Simulation summary

Calculations on an ordered monolayer of the phosphonic acid C4H11O3P (R-PO(OH)2 → RPO3* + H2, R = butyl) on clean Co(0001) (grafting density 3.17 molecules/nm², 1 per simulation cell) with r²SCAN+rVV10 on rev-vdW-DF2 geometries (remark: not checked against measurements; uncertain by about 0.2 μB) yield an adsorption-induced change in the spin magnetic moment of the ferromagnetic slab of 0.9 μB per molecule.